First-principles data

clean c-TaN(100) substrate, distorted, after BH₃ adsorption (non-dissociative adsorption, θ = 0.65 nm⁻²) was studied in rev-vdW-DF2 (remark: the thin slab distorts; the surface is metastable, as it has a lower form), where its shortest interfacial B-N bond, adsorbate B to substrate N equals 1.51 Å.